r²SCAN gives As2Mn2Sr (I4/mmm, #139) a net magnetic moment μ of 0.0 Bohr magnetons per atom.
r²SCAN+rVV10 gives Mg2Rb2Te3 (C2/c, #15) a net magnetic moment μ of 0.0 Bohr magnetons per atom.
r²SCAN gives Ca2F8KLa (P4/mmm, #123) a net magnetic moment μ of 0.0 Bohr magnetons per atom.
r²SCAN gives N4Zr5 (I4/m, #87) a net magnetic moment μ of 0.0 Bohr magnetons per atom.
r²SCAN gives ErNiSn4 (Cmmm, #65) (remark: 4f moments left out) a net magnetic moment μ of 0.0 Bohr magnetons per atom.
r²SCAN predicts that Ca3Bi2V3O14 (P-1) has a net magnetic moment μ of 0.0 Bohr magnetons per atom.
r²SCAN predicts that BiInTe2 (R-3m, #166) has a net magnetic moment μ of 0.0 Bohr magnetons per atom.
r²SCAN gives GaInO2 (Pbca, #61) a net magnetic moment μ of 0.0 Bohr magnetons per atom.